Computed values

Calculations on SiH2OC(CH3)(CHC(CH3)(O)) adsorbed on Ir(100) with RPBE//rev-vdW-DF2 (remark: the same calculation in rev-vdW-DF2 missed its lab check) yield a formation energy referenced to gas-phase CH₄, H₂O, SiH₄ and H₂ of 4.77 eV.